Simulation summary

Crystal & System & Theory & Remark & Result \\
\hline
beta-gallium oxide & Se substituting for O (Se$_{O}$), O site, CN = 4 (Ga), d$_{avg}$ = 2.01 Å, M = 0 μB (q = +6), 1 μB (q = +5) & DD-r2SCAN & it has rearranged away from the named sites; one charge is never the lowest (negative U); an unsure charge correction; from an extrapolated curve; such values missed their lab check & relaxation energy (charge +5, from the geometry of charge +6) 2.27 eV; Huang Rhys factor (charge +5, from the geometry of charge +6) 65 \\
bixbyite yttrium oxide & Bi substituting for Y (Bi$_{Y}$), Y site, CN = 6 (O), d$_{avg}$ = 2.28 Å, M = 0 μB (q = +2), 1 μB (q = +1) & DD-r2SCAN & one charge is never the lowest (negative U); such values missed their lab check & relaxation energy (charge +2, from the geometry of charge +1) 1.40 eV; Huang Rhys factor (charge +2, from the geometry of charge +1) 22; effective phonon energy (charge +2, along the +2/+1 configuration coordinate) 61 meV; relaxation energy (charge +1, from the geometry of charge +2) 1.49 eV; Huang Rhys factor (charge +1, from the geometry of charge +2) 25; effective phonon energy (charge +1, along the +2/+1 configuration coordinate) 56 meV \\